Computed values

According to r²SCAN, Se replacing O in zircon-type ZrSiO4 (remark: this charge state isn't settled) has a Bader charge of the Se atom (defect charge -2) of -0.99 e.